Calculated properties

full-Heusler Co2MnAl
functional: r2SCAN
bulk modulus: 198 GPa

tetragonal Co5 Sc4 Ti1 (P4/mmm, No. 123)
functional: r2SCAN+rVV10
bulk modulus: 115 GPa

triclinic Mo1 Ti5 (P-1, No. 2)
functional: r2SCAN
bulk modulus: 127 GPa

orthorhombic Ga1 La3 Se2 (Fddd, No. 70)
functional: r2SCAN+rVV10
bulk modulus: 63 GPa